Computed values

Be-doped antipolar orthorhombic Pbca HfO$_2$ with 3.12% Be on the cation sites and 1.56% charge-compensating O vacancies on the O sites, epitaxial constraint: polar phase (001), biaxial strain -2%, orientation of lowest energy for this phase, 1 SQS, Hf$_{31}$BeO$_{63}$
functional: r2SCAN+rVV10
remark: not checked against measurements
shortest axis of the pseudocubic unit cell: 4.932 Å
intermediate pseudo-cubic cell parameter: 5.127 Å
largest of the three pseudocubic cell lengths: 5.214 Å